First-principles data

Crystal, Space group, Case, Theory, Result
HfTaSe4, No. 12, "biaxial ε_∥ = -2%, (001) plane", LDA, density of states within about 0.2 eV of the Fermi level 0.355 states/eV per atom
platinous sulfide, No. 131, "biaxial ε_∥ = +1.5%, (001) plane", r²SCAN, lowest optical phonon at the zone centre (negative if imaginary) 107.8 cm⁻¹